Computed values

Compound	Symmetry	Theory	Result
InGa2S3	C2/m	PET-OMAD-S+D3(BJ) (machine-learned potential)	lowest optical phonon at the zone centre (negative if imaginary) 54.14 cm⁻¹
PdPt₂NiSi₄	Pm, no. 6	LAK	density of states within about 0.2 eV of the Fermi level 0.274 states/eV per atom